DFT (LDA) run on Ga2InAlO6 (space group Cm) (remark: doubtful: it includes the strain energy of another functional's geometry) finished: energy of mixing from InGaO3 and AlGaO3 in the Cm structure = 38.02 meV/atom